G0W0 with the Bethe-Salpeter equation (from r2SCAN) predicts that lithium metatitanate (Imm2, No. 44) (remark: estimated for the indirect exciton, with the direct one at 4.18 eV) has a calculated optical gap E_opt from G_0W_0 plus the Bethe-Salpeter equation of 4.04 eV.

optB86b-vdW gives Bi₂Ge₂S₅ (P3̄m1, No. 164) an E_f of -0.3 eV per atom.